Calculated properties

With r2SCAN+rVV10, we obtain for La₂YInO [#123] a volume-normalised absorption cross-section of a small spherical particle in water over 400–700 nm of 21 μm²/μm³ and a volume-normalised absorption cross-section of a small spherical particle in water over 700–1350 nm of 4.7 μm²/μm³.
Calculations on Ni₄Zn₅ [#139] with DFT-r2SCAN yield a volume-normalised absorption cross-section of a small spherical particle in water over 400–700 nm of 19 μm²/μm³ and a volume-normalised absorption cross-section of a small spherical particle in water over 700–1350 nm of 5.6 μm²/μm³.
Calculations on YbIn₃ [#221] with DFT-r2SCAN yield a volume-normalised absorption cross-section of a small spherical particle in water over 400–700 nm of 9.9 μm²/μm³ and a volume-normalised absorption cross-section of a small spherical particle in water over 700–1350 nm of 2.1 μm²/μm³.
Calculations on YMgGaGe₂ [#156] with DFT-r2SCAN yield a volume-normalised absorption cross-section of a small spherical particle in water over 400–700 nm of 9.5 μm²/μm³ and a volume-normalised absorption cross-section of a small spherical particle in water over 700–1350 nm of 3.1 μm²/μm³.
With DFT-r2SCAN, we obtain for Ti₃S₄ [#176] a volume-normalised absorption cross-section of a small spherical particle in water over 400–700 nm of 25 μm²/μm³ and a volume-normalised absorption cross-section of a small spherical particle in water over 700–1350 nm of 10 μm²/μm³.
With DFT-r2SCAN, we obtain for Ta₄Sb [#87] a volume-normalised absorption cross-section of a small spherical particle in water over 400–700 nm of 9.7 μm²/μm³ and a volume-normalised absorption cross-section of a small spherical particle in water over 700–1350 nm of 4.3 μm²/μm³.
With DFT-r2SCAN, we obtain for Pd₂Pt₃Cu₂ [#12] a volume-normalised absorption cross-section of a small spherical particle in water over 400–700 nm of 15 μm²/μm³ and a volume-normalised absorption cross-section of a small spherical particle in water over 700–1350 nm of 3.1 μm²/μm³.
Calculations on Mo2Ru5AlB2 [P4/mbm] with DFT-r2SCAN yield a volume-normalised absorption cross-section of a small spherical particle in water over 400–700 nm of 8.7 μm²/μm³ and a volume-normalised absorption cross-section of a small spherical particle in water over 700–1350 nm of 2.6 μm²/μm³.
With r2SCAN+U, we obtain for Sr₄Ta₃VO₁₂ [#229] a volume-normalised absorption cross-section of a small spherical particle in water over 400–700 nm of 19 μm²/μm³ and a volume-normalised absorption cross-section of a small spherical particle in water over 700–1350 nm of 6.6 μm²/μm³.
Calculations on Cu₂Au₅Zn [#139] with DFT-r2SCAN yield a volume-normalised absorption cross-section of a small spherical particle in water over 400–700 nm of 28 μm²/μm³ and a volume-normalised absorption cross-section of a small spherical particle in water over 700–1350 nm of 1.4 μm²/μm³.
Calculations on Sc₄NSe₂S [#10] with DFT-r2SCAN yield a volume-normalised absorption cross-section of a small spherical particle in water over 400–700 nm of 22 μm²/μm³ and a volume-normalised absorption cross-section of a small spherical particle in water over 700–1350 nm of 10 μm²/μm³.
Calculations on Sr₃In₂Sn [#65] with DFT-r2SCAN yield a volume-normalised absorption cross-section of a small spherical particle in water over 400–700 nm of 28 μm²/μm³ and a volume-normalised absorption cross-section of a small spherical particle in water over 700–1350 nm of 5.1 μm²/μm³.
Calculations on Hf4InAlC2 [P-3m1] with DFT-r2SCAN yield a volume-normalised absorption cross-section of a small spherical particle in water over 400–700 nm of 15 μm²/μm³ and a volume-normalised absorption cross-section of a small spherical particle in water over 700–1350 nm of 5.9 μm²/μm³.
With DFT-r2SCAN, we obtain for SrCo₂Ga₂B [#123] a volume-normalised absorption cross-section of a small spherical particle in water over 400–700 nm of 14 μm²/μm³ and a volume-normalised absorption cross-section of a small spherical particle in water over 700–1350 nm of 8.7 μm²/μm³.
With r2SCAN+rVV10, we obtain for YB [#166] a volume-normalised absorption cross-section of a small spherical particle in water over 400–700 nm of 24 μm²/μm³ and a volume-normalised absorption cross-section of a small spherical particle in water over 700–1350 nm of 8.6 μm²/μm³.
With DFT-r2SCAN, we obtain for YC2 [C2/m] a volume-normalised absorption cross-section of a small spherical particle in water over 400–700 nm of 16 μm²/μm³ and a volume-normalised absorption cross-section of a small spherical particle in water over 700–1350 nm of 7.7 μm²/μm³.
Calculations on Pd5ZnAl2 [I4/mmm] with DFT-r2SCAN yield a volume-normalised absorption cross-section of a small spherical particle in water over 400–700 nm of 24 μm²/μm³ and a volume-normalised absorption cross-section of a small spherical particle in water over 700–1350 nm of 5.1 μm²/μm³.
Calculations on Cu5Au2Ga2 [P-1] with DFT-r2SCAN yield a volume-normalised absorption cross-section of a small spherical particle in water over 400–700 nm of 17 μm²/μm³ and a volume-normalised absorption cross-section of a small spherical particle in water over 700–1350 nm of 3.2 μm²/μm³.
Calculations on ScAg₈In₂ [#12] with DFT-r2SCAN yield a volume-normalised absorption cross-section of a small spherical particle in water over 400–700 nm of 14 μm²/μm³ and a volume-normalised absorption cross-section of a small spherical particle in water over 700–1350 nm of 3.5 μm²/μm³.
Calculations on Co₃Pt [#65] with DFT-r2SCAN yield a volume-normalised absorption cross-section of a small spherical particle in water over 400–700 nm of 12 μm²/μm³ and a volume-normalised absorption cross-section of a small spherical particle in water over 700–1350 nm of 3.8 μm²/μm³.
Calculations on Hf₄Ni₃Rh [#25] with DFT-r2SCAN yield a volume-normalised absorption cross-section of a small spherical particle in water over 400–700 nm of 16 μm²/μm³ and a volume-normalised absorption cross-section of a small spherical particle in water over 700–1350 nm of 5.1 μm²/μm³.
With DFT-r2SCAN, we obtain for HfPt₉In₂ [#123] a volume-normalised absorption cross-section of a small spherical particle in water over 400–700 nm of 10 μm²/μm³ and a volume-normalised absorption cross-section of a small spherical particle in water over 700–1350 nm of 3.5 μm²/μm³.
Calculations on La₃IrPd₂Sn₃ [#189] with DFT-r2SCAN yield a volume-normalised absorption cross-section of a small spherical particle in water over 400–700 nm of 12 μm²/μm³ and a volume-normalised absorption cross-section of a small spherical particle in water over 700–1350 nm of 3.5 μm²/μm³.
Calculations on Sc₃PdZn₂ [#164] with DFT-r2SCAN yield a volume-normalised absorption cross-section of a small spherical particle in water over 400–700 nm of 22 μm²/μm³ and a volume-normalised absorption cross-section of a small spherical particle in water over 700–1350 nm of 9.4 μm²/μm³.
With DFT-r2SCAN, we obtain for SrIrIn₄ [#63] a volume-normalised absorption cross-section of a small spherical particle in water over 400–700 nm of 19 μm²/μm³ and a volume-normalised absorption cross-section of a small spherical particle in water over 700–1350 nm of 4.6 μm²/μm³.
With DFT-r2SCAN, we obtain for ScHf4N5 [R-3m] a volume-normalised absorption cross-section of a small spherical particle in water over 400–700 nm of 68 μm²/μm³ and a volume-normalised absorption cross-section of a small spherical particle in water over 700–1350 nm of 0.77 μm²/μm³.
With DFT-r2SCAN, we obtain for Zr₆RuRh₅ [#65] a volume-normalised absorption cross-section of a small spherical particle in water over 400–700 nm of 16 μm²/μm³ and a volume-normalised absorption cross-section of a small spherical particle in water over 700–1350 nm of 6.6 μm²/μm³.
Calculations on Mg₅Sn₂Ge₂ [#64] with DFT-r2SCAN yield a volume-normalised absorption cross-section of a small spherical particle in water over 400–700 nm of 9.8 μm²/μm³ and a volume-normalised absorption cross-section of a small spherical particle in water over 700–1350 nm of 3.5 μm²/μm³.
Calculations on Mn₂Co₄GaAl [#123] with DFT-r2SCAN yield a volume-normalised absorption cross-section of a small spherical particle in water over 400–700 nm of 7.8 μm²/μm³ and a volume-normalised absorption cross-section of a small spherical particle in water over 700–1350 nm of 5.7 μm²/μm³.
With DFT-r2SCAN, we obtain for BaSrIn [#62] a volume-normalised absorption cross-section of a small spherical particle in water over 400–700 nm of 29 μm²/μm³ and a volume-normalised absorption cross-section of a small spherical particle in water over 700–1350 nm of 6.9 μm²/μm³.
Calculations on Mg3Ag5 [Cmmm] with DFT-r2SCAN yield a volume-normalised absorption cross-section of a small spherical particle in water over 400–700 nm of 19 μm²/μm³ and a volume-normalised absorption cross-section of a small spherical particle in water over 700–1350 nm of 1.1 μm²/μm³.
Calculations on Nb₂AlSb₃ [#115] with DFT-r2SCAN yield a volume-normalised absorption cross-section of a small spherical particle in water over 400–700 nm of 7.0 μm²/μm³ and a volume-normalised absorption cross-section of a small spherical particle in water over 700–1350 nm of 2.9 μm²/μm³.